Calculated properties

According to G0W0@r2SCAN, O4Ra2Zr in #139 has a hole Fermi-surface complexity factor from one-shot GW of 5.2, a minimum directional hole effective mass (G₀W₀) of 0.91 m0, a G₀W₀ quasiparticle hole mass in the direction of largest mass of 2.11 m0, an assured hole complexity factor (G0W0) of 1.4 and an assured DOS mass md* for holes from G₀W₀ of 1.76 m0.

According to G0W0@r2SCAN, calcite-type ScBO3 in R-3c has a hole Fermi-surface complexity factor from one-shot GW of 10.1, a minimum directional hole effective mass (G₀W₀) of 2.51 m0, a G₀W₀ quasiparticle hole mass in the direction of largest mass of 6.00 m0, an assured hole complexity factor (G0W0) of 1.9 and an assured DOS mass md* for holes from G₀W₀ of 3.81 m0.

At the G0W0@r2SCAN level, ilmenite-type MgGeO3 in R-3 shows a hole Fermi-surface complexity factor from one-shot GW of 7.3, a minimum directional hole effective mass (G₀W₀) of 1.66 m0, a G₀W₀ quasiparticle hole mass in the direction of largest mass of 4.82 m0, an assured hole complexity factor (G0W0) of 6.1 and an assured DOS mass md* for holes from G₀W₀ of 6.56 m0.

At the G0W0@r2SCAN level, AlAs4Ga7Sb4 in #6 shows a hole Fermi-surface complexity factor from one-shot GW of 1.3, a minimum directional hole effective mass (G₀W₀) of 0.10 m0, a G₀W₀ quasiparticle hole mass in the direction of largest mass of 1.18 m0, an assured hole complexity factor (G0W0) of 1.3 and an assured DOS mass md* for holes from G₀W₀ of 0.27 m0.

According to G0W0@r2SCAN, ilmenite-type AsLiO3 has a hole Fermi-surface complexity factor from one-shot GW of 5.8, a minimum directional hole effective mass (G₀W₀) of 2.80 m0, a G₀W₀ quasiparticle hole mass in the direction of largest mass of 6.44 m0, an assured hole complexity factor (G0W0) of 5.8 and an assured DOS mass md* for holes from G₀W₀ of 12.30 m0.

At the G0W0@r2SCAN level, Ba2HfO4 in #139 shows a hole Fermi-surface complexity factor from one-shot GW of 4.3, a minimum directional hole effective mass (G₀W₀) of 0.88 m0, a G₀W₀ quasiparticle hole mass in the direction of largest mass of 2.70 m0, an assured hole complexity factor (G0W0) of 4.3 and an assured DOS mass md* for holes from G₀W₀ of 4.19 m0.

At the G0W0@r2SCAN level, AuS2Sc in #166 shows a hole Fermi-surface complexity factor from one-shot GW of 1.0, a minimum directional hole effective mass (G₀W₀) of 0.45 m0, a G₀W₀ quasiparticle hole mass in the direction of largest mass of 0.74 m0, an assured hole complexity factor (G0W0) of 1.0 and an assured DOS mass md* for holes from G₀W₀ of 0.59 m0.

According to G0W0@r2SCAN, chalcopyrite CdGeP2 in I-42d has a hole Fermi-surface complexity factor from one-shot GW of 1.0, a minimum directional hole effective mass (G₀W₀) of 0.22 m0, a G₀W₀ quasiparticle hole mass in the direction of largest mass of 0.45 m0, an assured hole complexity factor (G0W0) of 1.0 and an assured DOS mass md* for holes from G₀W₀ of 0.33 m0.

At the G0W0@r2SCAN level, GaAlO3 in R-3 shows a hole Fermi-surface complexity factor from one-shot GW of 5.7, a minimum directional hole effective mass (G₀W₀) of 1.62 m0, a G₀W₀ quasiparticle hole mass in the direction of largest mass of 2.11 m0, an assured hole complexity factor (G0W0) of 5.7 and an assured DOS mass md* for holes from G₀W₀ of 6.14 m0.

According to G0W0@r2SCAN, θ-Al2O3 in C2/m has a hole Fermi-surface complexity factor from one-shot GW of 1.4, a minimum directional hole effective mass (G₀W₀) of 1.94 m0, a G₀W₀ quasiparticle hole mass in the direction of largest mass of 5.33 m0, an assured hole complexity factor (G0W0) of 1.4 and an assured DOS mass md* for holes from G₀W₀ of 3.37 m0.

At the G0W0@r2SCAN level, AlBiCdMgTe2 in #44 shows a hole Fermi-surface complexity factor from one-shot GW of 3.4, a minimum directional hole effective mass (G₀W₀) of 0.20 m0, a G₀W₀ quasiparticle hole mass in the direction of largest mass of 3.44 m0, an assured hole complexity factor (G0W0) of 1.5 and an assured DOS mass md* for holes from G₀W₀ of 0.39 m0.

According to G0W0@r2SCAN, O3RhSc in #161 has a hole Fermi-surface complexity factor from one-shot GW of 2.9, a minimum directional hole effective mass (G₀W₀) of 5.75 m0, a G₀W₀ quasiparticle hole mass in the direction of largest mass of 6.14 m0, an assured hole complexity factor (G0W0) of 2.9 and an assured DOS mass md* for holes from G₀W₀ of 7.72 m0.